monoclinic hafnium oxide [#14], tin substituting for hafnium next to sulfur substituting for oxygen, charge -1, spin 1/2, on the O site with 3 Hf at a mean 2.08 Å, about C1 symmetry, nucleus: S with 1 Sn at 2.38 Å, 3 Hf at 2.39 to 3.06 Å and 1 O at 2.69 Å, part of the defect, 2.38 Å from the atom with the most spin
functional: DFT-HSE06
remark: this charge is never the stable one; the isotropic part lacks core polarization
isotropic hyperfine parameter a for ³³S: 44.1 MHz
b(³³S) [A∥ = a + 2b]: 15.3 MHz